DFT results

Compound	Symmetry	Functional	Unit cell dimension a [Å]	b-axis lattice constant [Å]	Unit-cell parameter c [Å]	Density [g/cc]	Average distance from each atom to its closest neighbor [Å]	Average distance between Si and its 6 nearest neighbours [Å]
SnGeHfSiO8	Imm2	GGA-PBEsol	6.417	6.523	5.999	6.957	1.865	1.831